According to r2SCAN+rVV10, Pr₄SiSe₃ (I4/mmm) has a modulus of elasticity in shear of 44 GPa and an E of 111 GPa.

According to r2SCAN meta-GGA, Ba2Ta3O9 (P-3m1) has a modulus of elasticity in shear of 120 GPa and an E of 302 GPa.

According to r2SCAN+U, CaCuV₂O₇ (P2/c) has a modulus of elasticity in shear of 30 GPa and an E of 80 GPa.

At the r2SCAN meta-GGA level, MgZn₂Te₃ (Cmc2₁) shows a modulus of elasticity in shear of 20 GPa and an E of 51 GPa.

At the r2SCAN meta-GGA level, Er₂Mn₂Si₂C (C2/m) shows a modulus of elasticity in shear of 72 GPa and an E of 175 GPa.

At the r2SCAN meta-GGA level, strontium feldspar (SrAl₂Si₂O₈) shows a modulus of elasticity in shear of 32 GPa and an E of 85 GPa.

At the r2SCAN meta-GGA level, rhodium(IV) oxide (Pa3̄) shows a modulus of elasticity in shear of 149 GPa and an E of 382 GPa.

At the r2SCAN meta-GGA level, MgGaAlS4 (I-4) shows a modulus of elasticity in shear of 24 GPa and an E of 61 GPa.

At the DFT (PBEsol) level, Ba₂PtIn₃ (Cm) shows a modulus of elasticity in shear of 14 GPa and an E of 38 GPa.

According to r2SCAN+rVV10, Ag₂CuTaTe₄ (P4̄2m) has a modulus of elasticity in shear of 14 GPa and an E of 36 GPa.

At the r2SCAN meta-GGA level, Zr₆ON₂ (Pnnm) shows a modulus of elasticity in shear of 93 GPa and an E of 235 GPa.

According to r2SCAN meta-GGA, In₁₁S₁₆ (P4̄m2) has a modulus of elasticity in shear of 19 GPa and an E of 50 GPa.